[r2SCAN meta-GGA] TaNbRu₄ in P3̄m1, no. 164: calculated density = 12.26 g cm⁻³, mean distance to the closest neighbouring atom = 2.629 Å, lattice parameter a = 5.078 Å, c = 8.222 Å, mean bond length between the Ru site and its 6 nearest neighbours = 2.548 Å
[r2SCAN meta-GGA] V5CoSi2 in P-4m2: calculated density = 6.241 g cm⁻³, mean distance to the closest neighbouring atom = 2.375 Å, lattice parameter a = 4.608 Å, c = 4.634 Å, mean bond length between the Co site and its 14 nearest neighbours = 2.685 Å
[r2SCAN meta-GGA] TaTi₂ in Fd3̄m, no. 227: calculated density = 8.793 g cm⁻³, mean distance to the closest neighbouring atom = 2.796 Å, lattice parameter a = 7.477 Å, mean bond length between the Ti site and its 6 nearest neighbours = 2.644 Å
[DFT (PBEsol)] Rb4AuH3 in Fmmm: calculated density = 3.798 g cm⁻³, mean distance to the closest neighbouring atom = 2.983 Å, lattice parameter a = 9.156 Å, cell length b = 12.41 Å, c = 16.68 Å, mean bond length between the Rb site and its 6 nearest neighbours = 3.120 Å